{"compound": "Rh(CO)4 adsorbed on Rh(111) precovered with 6.0 CO per nm²", "system": "1.01 nm² cell", "method": "optB88-vdW//rev-vdW-DF2", "remark": "the same calculation in rev-vdW-DF2 missed its lab check on clean surfaces; a ligand is bound by another atom than usual; the layer rearranges into a higher form than its reference, and a lower one may exist", "formation energy (reference phases: Rh(s), CH4(g), H2O(g), H2(g)) [eV]": 4.80, "shift in adsorption energy vs. the clean surface (positive if weaker) [eV]": 0.47}
{"compound": "O interstitial near the amorphous Al2O3/amorphous InGaZnO4 interface", "system": "within amorphous InGaZnO4, 4.4 Å off interface 1, attached to 2 O in charge state q = +2, to 2 Ga and 1 Zn in charge state q = -2, electron chemical potential at the VBM of a-InGaZnO4, O2 molecules as reference", "method": "r²SCAN", "remark": "one site in one model; includes a wider rearrangement of the stack; its depth differs with its charge; not checked against measurements", "defect formation energy E_f for q = +2 [eV]": 0.48}